Au12Nb2NiZn (I4/mmm, #139) by DFT-PBEsol (remark: doubtful: the cell and its end members may not have kept one structure) → energy relative to the composition-weighted average of NbAu6Ni and NbAu6Zn in their P4/mmm forms -2.142 meV per atom